First-principles data

| compound | space group | method | remark | result | experiment |
|---|---|---|---|---|---|
| cubic Sn2Zn3Ge5P6 | I-43m | r²SCAN | - | area-weighted mean surface energy from the Wulff construction 0.91 J/m²; flatness of the crystal's equilibrium form 1; elongation of the equilibrium morphology 1; equilibrium morphology sphericity 0.97; ΔEf (5 nm particle) -0.046 eV/atom | - |
| cubic In2PdRh | Fm-3m | r2SCAN+rVV10 | - | calculated band-gap energy 0.0 eV | - |
| VW8In | I4/mmm | r²SCAN | - | maximum local magnetic moment 1.41 μ_B; magnetization 0.00 T; modulus of the electron spin polarization P(EF) 0.00 %; energy of the lowest non-ferromagnetic order relative to the ferromagnetic state -8 meV per magnetic atom | - |
| hexagonal Mn5Si3 | P6_3/mcm | r²SCAN | - | mass density 5.89 g/cc; signed distance to the hull of all other phases (positive above) -60 meV per atom; cohesion energy 4.15 eV/atom; electronic density of states at the Fermi level N(EF) 0.35 per eV per atom | density 6.02 g/cm³ (X-ray) |
| K4Ti9Sb6Te6 | Pm | r2SCAN+rVV10 | the magnetic order is undecided | maximum local magnetic moment 1.25 μ_B; magnetization 0.01 T; modulus of the electron spin polarization P(EF) 4 % | - |
| trigonal ThCeO4 | P-3m1 | r2SCAN+rVV10 | - | E_f -4.0 eV/atom | - |
| monoclinic Hf12O23 | C2 | r²SCAN | - | E_f -3.7 eV/atom | - |
| hexagonal La3Ca2Si3 | P6_3/mcm | GGA-PBEsol | - | shear modulus μ 33 GPa; Young's modulus E 81 GPa | - |